zincblende gallium arsenide, P_Ga, charge +1, spin 1/2, about C3v symmetry, nucleus: As with 4 Ga at 2.45 to 2.47 Å, 4.0 Å from the atom with the most spin, mean of 3 alike by DD-PBE0 on HSE06 geometries → quadrupole coupling eQVzz/h of ⁷⁵As 14.2 MHz, net spin on the atom (in its Voronoi cell) 0.008 electrons